Computed values

crystal & symmetry & case & functional & result \\
\hline
alpha-aluminium oxide & - & vacancy–Zn defect pair (VO–ZnAl) & r²SCAN & pair binding energy (positive means attraction) for (Zn_Al-v_O)^+2 formed from Zn_Al^0 + v_O^+2 0.84 eV; pair binding energy (positive means attraction) for (Zn_Al-v_O)^+1 formed from Zn_Al^-1 + v_O^+2 1.63 eV; pair binding energy (positive means attraction) for (Zn_Al-v_O)^0 formed from Zn_Al^-1 + v_O^+1 1.29 eV; pair binding energy (positive means attraction) for (Zn_Al-v_O)^-1 formed from Zn_Al^-1 + v_O^0 1.43 eV \\
hafnium trisulfide & P21/m, monoclinic & O on the S site (OS), site 2e at 0.74 0.25 0.45, in the growth that favours it most & r²SCAN+rVV10 with HSE06 band edges & formation energy in the 0 charge state with the Fermi level at the valence band maximum 1.34 eV \\